Computed values

1. amorphous phase of In-Ga-Zn-O with 2:1:2 cation stoichiometry, In atom (bonded to 5 O at 2.03 to 2.53 Å), no defects, quench #7: r²SCAN with semicore states (remark: such values missed their lab check, which had only other elements; a learned potential made the glass) nuclear quadrupole interaction constant C_Q(¹¹⁵In) -209 MHz
2. uncoated GaN(10-10) substrate, ordered monolayer of the thiol C11H24OS (R-SH → RS* + H*, R = 11-hydroxyundecyl, H* on a surface anion), grafting density 3.04 molecules/nm², 1 per simulation cell: rev-vdW-DF2 (remark: this kind of calculation missed its lab check; such changes were mostly too negative) WF shift vs. uncoated substrate (flat-band vacuum-level step) -0.57 eV
3. gaseous NbF5(NMe3), name: pentafluoro(trimethylamine)niobium: binary-encounter-Bethe (BEB) theory on Hartree-Fock orbitals with an ωB97M-V threshold (remark: not checked against measurements) total electron-impact ionization cross section at 100 eV 16.9 Å², total electron-impact ionization cross section at 200 eV 14.9 Å², total electron-impact ionization cross section at 500 eV 9.58 Å², total electron-impact ionization cross section at 1000 eV 6.03 Å²
4. adsorbate-free Co(0001), N atom (bonded to 2 N, and to Co of the surface) of intact adsorbed benzotriazole, adsorbed at a surface density of 1.19 × 10¹⁴ per cm²: PBEsol ΔSCF on r²SCAN+rVV10 geometries (remark: not checked against measurements) core-level N 1s binding-energy shift (relative to N bonded to 2 N in gaseous benzotriazole, after adding the adsorbate-free surface's work function) -1.49 eV